Computed values

| Formula | Space group | Case | Method | Remark | Result |
|---|---|---|---|---|---|
| WY6O12 | R-3 | (11-20) plane strained biaxially by -1.5% | r2SCAN meta-GGA | without LO-TO splitting | top optical phonon 815 cm-1 |
| Sc2HfO5 | C2/c | on the lattice of Lu2HfO5 | DFT (PBEsol) | - | static permittivity 30 |
| Na4H2O2BrCl | Pm | -1% [010] uniaxial strain | PET-OMat-S (machine-learned potential) | - | lowest optical phonon at the zone centre (negative if imaginary) 68.16 cm⁻¹ |
| CrMo3 | Immm | - | MACE-MPA-0 (machine-learned potential) | - | volume 15 Å³/atom |
| PtSrO3 | P6_322 | - | AM05 | - | mean electronic relative permittivity 4.553; long-wavelength refractive index (mean over directions) 2.134; birefringence (extraordinary less ordinary index) 0.596 |
| TaCs3S2Se2 | Fmm2 | (001) plane strained biaxially by -1% | MACE-MPA-0 (machine-learned potential) | - | lowest optical phonon at the zone centre (negative if imaginary) 30.89 cm⁻¹ |
| InGa3P3Sb | P3m1 | -0.8% biaxial strain in the (11-20) plane | HSEsol+SOC | doubtful: so small a gap may close between the k-points | calculated band gap 0.1 eV |
| TiAs2O6F2 | P-3 | - | HSE06+D3(BJ) | - | calculated band gap 5.2 eV |
| GaIn3Sb4 | P-4m2 | - | DFT (PBEsol) | - | shear modulus (Hill average) 21.39 GPa; Young's modulus (Hill average) 55.31 GPa; elastic constant C11 75.61 GPa; elastic constant C12 22.85 GPa; elastic constant C13 34.73 GPa; elastic constant C33 64.28 GPa |
| TaMoRu2Au2 | Amm2 | - | HISS | doubtful: the cell and its end members may not have kept one structure | energy of mixing from TaRuAu and MoRuAu in the I4mm structure 19.61 meV/atom |
| hexagonal VSi2 | - | - | SCAN+rVV10 | - | density of states within about 0.2 eV of the Fermi level 0.543 states/eV per atom |
| NiCo2FeN | P4/mmm | - | r2SCAN meta-GGA | - | density 7.936 g/cm³; mean distance to the nearest neighbour 2.006 Å; lattice constant a 3.685 Å; lattice constant c 3.797 Å; mean distance from the Ni site to its 12 nearest neighbours 2.632 Å |
| AlCl2I | C2/m | - | GLLB-SC | - | calculated smallest direct gap 6.641 eV |
| BaPb2MgO | P4/mmm | - | DFT (PBEsol) | - | density 7.434 g/cm³; mean distance to the nearest neighbour 2.758 Å; lattice constant a 5.093 Å; lattice constant c 5.099 Å; mean distance from the Pb site to its 2 nearest neighbours 2.546 Å |
| HfIn2ZnO6 | R3 | with the lattice vectors of ZnIn2GeO6 | r2SCAN meta-GGA | - | mean distance to the nearest neighbour 2.002 Å; mean distance from the Hf site to its 6 nearest neighbours 2.062 Å |
| Ti3Mg2 | R-3m | - | r2SCAN meta-GGA | - | energy of formation 0.2 eV/atom |
| Y2ScAg3 | P4/mmm | on the lattice of Y2ScCu3 | WC | - | density of states within about 0.2 eV of the Fermi level 0.708 states/eV per atom |
| AlScBa2O5 | Imma | - | LAK | doubtful: it includes the strain energy of another functional's geometry | energy of formation -3.4 eV/atom |
| Al2SrSi2O8 | P-3 | - | DFT (PBEsol) | - | calculated smallest direct gap 4.943 eV |
| CuCaSb | P6_3/mmc | - | DFT (PBEsol) | - | lowest optical phonon at the zone centre (negative if imaginary) 36.30 cm⁻¹ |
| Ni6Ru3WMo2 | C2/m | - | HSE06 hybrid DFT | - | volume 12 Å³/atom |
| Al3MnTiHf2 | P6mm | -1% [11-20] uniaxial strain | DFT (PBEsol) | - | volume 16 Å³/atom |
| SnVGe2 | Pmc21 | on the lattice of SnSiGe2 | HSE06 hybrid DFT | - | net moment 0.6 μB/atom |
| SnAlTe3 | P-31m | - | r2SCAN+rVV10+SOC | - | energy of formation -0.3 eV/atom |